First-principles data

DFT-r2SCAN gives SrZrGe2O7 (C2) a conduction-band effective mass of 0.51 m_0. DFT-r2SCAN gives orthorhombic MnScInS3 (Cmcm) a conduction-band effective mass of 1.30 m_0.